First-principles data

At the DFT (PBEsol) level, BaCuAs (110) (space group I4₁md, No. 109) (t_film = 6.2 Å) shows an E_surf of 0.61 J m-2. According to r2SCAN meta-GGA, TiPtIn (space group P6̄2m, No. 189) has a mean atomic volume of 17.6 Å³ per atom. At the LAK level, neutral rubidium on the cesium site in CsRbHgTe (space group F4̄3m, No. 216) (32-atom cell, μi = μi(pure element)) (remark: doubtful: it includes the strain energy of another functional's geometry) shows a defect formation enthalpy ΔHf of 0.01 eV. According to HSE06 hybrid DFT, Hf6PdGa2 (space group P-62m) has a mean density of states in a window of roughly ±0.4 eV centred on EF of 0.613 states/eV per atom. At the vdW-DF3-opt2 level, HgAs₂ (112̄0) (space group P3̄m1, No. 164) (t_film = 9.2 Å) (remark: doubtful: it includes the strain energy of another functional's geometry) shows an E_surf of 0.38 J m-2. According to DFT-LDA, Nb₄NiAs (space group P4/mcc, No. 124) has a mean density of states in a window of roughly ±0.4 eV centred on EF of 0.890 states/eV per atom. According to r2SCAN meta-GGA, a silicon dopant on an aluminum site in HfNb₂Al₂ (space group P4/mbm, No. 127) (1-in-12 replacement) has a ΔE_sub of -1.33 eV. According to PET-OMat-S (machine-learned potential), a neutral copper interstitial in Sr₂Cu₃Se₂O₂ (space group I4/mmm, No. 139) (36-atom cell, μi = μi(pure element)) has a defect formation enthalpy ΔHf of 1.37 eV.